DFT results

According to DFT (r2SCAN), Cd₃Hg₃Be₅ZnS₁₂ (space group P31m) ((0001) in-plane biaxial strain of -4.5%, no out-of-plane cell relaxation) has an average distance from each atom to its closest neighbor of 2.217 Å, a shortest bond length from Hg to its first coordination sphere of 2.418 Å and a longest Hg bond length in the first coordination shell of 2.512 Å.
At the DFT (r2SCAN) level, Sr3HfZr2O9 (space group P4/mmm) (+2% uniaxial strain along [001], other dimensions held) shows an average distance from each atom to its closest neighbor of 2.245 Å, a shortest bond length from Hf to its first coordination sphere of 2.068 Å and a longest Hf bond length in the first coordination shell of 2.084 Å.
According to DFT (r2SCAN), Hf₃AlC₂ (space group P6₃/mmc) (at the lattice parameters of Ti₃AlC₂) has an average distance from each atom to its closest neighbor of 2.254 Å and a mean radius of the first coordination shell around the hafnium site of 2.178 Å.
At the DFT-LDA level, hexagonal Ag₂O (at the lattice parameters of Ag₂F) shows an average distance from each atom to its closest neighbor of 2.327 Å and a mean O-site bond distance (CN = 6) of 2.327 Å.
According to DFT (PBE), a two-dimensional structure of Mg₂SnBr₆ (biaxially strained in plane by +3%) has an average distance from each atom to its closest neighbor of 2.755 Å, an out-of-plane distance between the outermost atoms of 3.118 Å, a shortest bond length from Br to its first coordination sphere of 2.699 Å and a longest Br bond length in the first coordination shell of 3.062 Å.
According to DFT (r2SCAN), Cd6SeSTe4 (space group P3) (+2.4% uniaxial strain along [1-100], other dimensions held) has an average distance from each atom to its closest neighbor of 2.708 Å, a shortest bond length from S to its first coordination sphere of 2.573 Å and a longest S bond length in the first coordination shell of 2.626 Å.
According to DFT (PBE), Ni2Cu3Co3 (space group P-6m2) (on the lattice of Ni2Cu3Al3) has an average distance from each atom to its closest neighbor of 2.378 Å and a mean radius of the first coordination shell around the cobalt site of 2.574 Å.
At the DFT (PBEsol) level, a two-dimensional structure of ordered In₀.₅Ga₀.₅Se (biaxially strained in plane by +2%) shows an average distance from each atom to its closest neighbor of 2.528 Å, an out-of-plane distance between the outermost atoms of 5.202 Å, a shortest bond length from Ga to its first coordination sphere of 2.475 Å and a longest Ga bond length in the first coordination shell of 2.511 Å.
According to DFT (PBEsol), SiO₂ (space group P6₂22) (under uniaxial strain of +1.5% in the [11̄00] direction, other dimensions fixed) has an average distance from each atom to its closest neighbor of 1.622 Å, a shortest bond length from Si to its first coordination sphere of 1.621 Å and a longest Si bond length in the first coordination shell of 1.623 Å.
According to DFT (PBE), CaGa4 (space group I4/mmm) (on the lattice of NaGa4) has an average distance from each atom to its closest neighbor of 2.749 Å and a mean Ca-site bond distance (CN = 16) of 3.429 Å.
At the DFT (r2SCAN) level, huntite-type LaFe₃B₄O₁₂ ((0001) in-plane biaxial strain of +1.5%, no out-of-plane cell relaxation) (remark: not the ground state) shows an average distance from each atom to its closest neighbor of 1.528 Å, a shortest bond length from B to its first coordination sphere of 1.379 Å and a longest B bond length in the first coordination shell of 1.394 Å.
At the DFT (PBEsol) level, Ni₄AgCuSn₂ (space group P4/mmm) (under uniaxial strain of +1% in the [100] direction, other dimensions fixed) shows an average distance from each atom to its closest neighbor of 2.574 Å, a shortest bond length from Ag to its first coordination sphere of 2.653 Å and a longest Ag bond length in the first coordination shell of 3.151 Å.
According to DFT (PBE), SnSiGe₂O₈ (space group P2/m) (shear strain of +1.12% between the [001] and [010] directions) has an average distance from each atom to its closest neighbor of 1.881 Å, a shortest bond length from Sn to its first coordination sphere of 2.011 Å and a longest Sn bond length in the first coordination shell of 2.115 Å.
At the DFT (PBEsol) level, CdHgSeTe (space group R3m) (+1% uniaxial strain along [0001], other dimensions held) shows an average distance from each atom to its closest neighbor of 2.696 Å, a shortest bond length from Se to its first coordination sphere of 2.642 Å and a longest Se bond length in the first coordination shell of 2.714 Å.
According to DFT (PBEsol), NbCrCN (space group P3m1) (at the lattice parameters of NbMoCN) (remark: doubtful) has an average distance from each atom to its closest neighbor of 2.149 Å and a mean Cr-site bond distance (CN = 6) of 2.133 Å.
According to DFT (PBEsol), Cr2FeCoO6 (space group R3) (+1% biaxial strain in the (11-20) plane, other dimensions held) has an average distance from each atom to its closest neighbor of 1.925 Å, a shortest bond length from Co to its first coordination sphere of 1.960 Å and a longest Co bond length in the first coordination shell of 2.020 Å.